Computed values

Task: estimate the LDA result for Sn₃Ag₂Ni₂ (Amm2, no. 38).
Answer: electronic density of states near the Fermi level (within about 0.2 eV) 0.521 states/eV per atom

Task: estimate the AM05 result for InTa₄C₂As (P6̄m2, no. 187).
Answer: electronic density of states near the Fermi level (within about 0.2 eV) 0.381 states/eV per atom

Task: estimate the PBEsol result for AgMn₂Sc₃ (P4/mmm, no. 123).
Answer: electronic density of states near the Fermi level (within about 0.2 eV) 1.141 states/eV per atom, spin polarisation of the electronic states near the Fermi level -61.83 %, Hill-averaged shear modulus G_H 37.42 GPa, aggregate Young's modulus Y (VRH) 98.20 GPa, elastic tensor component C11 134.3 GPa and elastic tensor component C12 65.03 GPa

Task: estimate the HSE06 result for In₃MgBa (I4̄m2, no. 119) (-1.5% uniaxial strain along [100]).
Answer: electronic density of states near the Fermi level (within about 0.2 eV) 0.256 states/eV per atom

Task: estimate the OFR2 result for Ti₂HfN (Cmc2₁, no. 36).
Answer: electronic density of states near the Fermi level (within about 0.2 eV) 0.651 states/eV per atom

Q: What does HSE06 give for ZrSn₂S₄Te₂ (P3̄m1, no. 164) (-2.25% uniaxial strain along [11-20], other dimensions held)?
A: The electronic density of states near the Fermi level (within about 0.2 eV) is 0.194 states/eV per atom.

Task: estimate the PBEsol result for V6NiSi (Pm-3).
Answer: electronic density of states near the Fermi level (within about 0.2 eV) 1.701 states/eV per atom, spin polarisation of the electronic states near the Fermi level 5.62 % and maximum site-projected spin moment 0.128 μ_B

Q: What does PBEsol give for Ir₃Ca₂As₄ (P4mm, no. 99) (+1.5% uniaxial strain along [001], other dimensions held) (remark: doubtful)?
A: The electronic density of states near the Fermi level (within about 0.2 eV) is 0.411 states/eV per atom.

Task: estimate the r2SCAN+SOC result for Mg4LaAl3 (P4/mmm) (on the lattice of Mg4LaGa3).
Answer: electronic density of states near the Fermi level (within about 0.2 eV) 0.348 states/eV per atom

Task: estimate the r2SCAN result for InHfTe₂ (R3̄m, no. 166) (on the lattice of HfInSe2).
Answer: electronic density of states near the Fermi level (within about 0.2 eV) 0.433 states/eV per atom and mean magnitude of the group velocity on the Fermi surface 6.988 10⁵ m/s

Q: What does LDA give for 6R-TaSe₂ (-1% biaxial strain in the (0001) plane)?
A: The electronic density of states near the Fermi level (within about 0.2 eV) is 0.634 states/eV per atom.

Q: What does AM05 give for PbHf₅ (Cmmm, no. 65) (on the lattice of Nb5Pb)?
A: The electronic density of states near the Fermi level (within about 0.2 eV) is 1.241 states/eV per atom.

Q: What does PBEsol give for Ga₂Cu₂YBa (P3̄m1, no. 164) (-2.4% uniaxial strain along [1-100])?
A: The electronic density of states near the Fermi level (within about 0.2 eV) is 0.724 states/eV per atom, the energy relative to the unstrained structure is 2.911 meV atom⁻¹ and the tension-positive uniaxial stress is -1.896 GPa.

Q: What does PBEsol give for NiAg (P4/mmm, no. 123)?
A: The electronic density of states near the Fermi level (within about 0.2 eV) is 1.413 states/eV per atom, the mean magnitude of the group velocity on the Fermi surface is 2.504 10⁵ m/s, the spin polarisation of the electronic states near the Fermi level is -57.90 %, the Hill-averaged shear modulus G_H is 53.60 GPa, the aggregate Young's modulus Y (VRH) is 144.6 GPa and the elastic tensor component C11 is 240.5 GPa.

Task: estimate the PBEsol result for Ni₂Ge₃ (C2/c, no. 15).
Answer: electronic density of states near the Fermi level (within about 0.2 eV) 0.364 states/eV per atom

Task: estimate the WC result for NbTiZrSb (I4/mmm, no. 139).
Answer: electronic density of states near the Fermi level (within about 0.2 eV) 0.720 states/eV per atom

Task: estimate the HSE03 result for Zr₄TiHfSi₄ (P4/m, no. 83) (+1% biaxial strain in the (001) plane).
Answer: electronic density of states near the Fermi level (within about 0.2 eV) 0.703 states/eV per atom, energy relative to the unstrained structure 3.066 meV atom⁻¹ and average of the two in-plane principal stresses (tension taken as positive) 2.740 GPa

Q: What does SCAN give for PtO (Fm3̄m, no. 225)?
A: The electronic density of states near the Fermi level (within about 0.2 eV) is 0.547 states/eV per atom and the mean magnitude of the group velocity on the Fermi surface is 8.257 10⁵ m/s.

Task: estimate the PBEsol result for RuLa₃Mg (Pm3̄m, no. 221) (+0.5% biaxial strain in the (001) plane).
Answer: electronic density of states near the Fermi level (within about 0.2 eV) 0.945 states/eV per atom, energy relative to the unstrained structure 0.422 meV atom⁻¹ and average of the two in-plane principal stresses (tension taken as positive) 0.454 GPa

Q: What does HSE06 give for Nd2MnIr4As3 (P-4m2)?
A: The electronic density of states near the Fermi level (within about 0.2 eV) is 0.305 states/eV per atom, the spin polarisation of the electronic states near the Fermi level is 1.78 % and the maximum site-projected spin moment is 4.045 μ_B.

Task: estimate the OFR2 result for InSc₂YN (P4/mmm, no. 123) (+3% biaxial strain in the (100) plane).
Answer: electronic density of states near the Fermi level (within about 0.2 eV) 0.530 states/eV per atom, energy relative to the unstrained structure 21.55 meV atom⁻¹ and average of the two in-plane principal stresses (tension taken as positive) 5.901 GPa

Task: estimate the LDA result for WNbCN (P3m1, no. 156) (at 6 GPa).
Answer: electronic density of states near the Fermi level (within about 0.2 eV) 0.451 states/eV per atom

Task: estimate the LDA result for Zr₆CSb (R3̄, no. 148).
Answer: electronic density of states near the Fermi level (within about 0.2 eV) 0.782 states/eV per atom

Task: estimate the AM05 result for Pt₃Nb (Pm3̄m, no. 221) (+0.75% uniaxial strain along [001]).
Answer: electronic density of states near the Fermi level (within about 0.2 eV) 1.391 states/eV per atom and mean magnitude of the group velocity on the Fermi surface 2.458 10⁵ m/s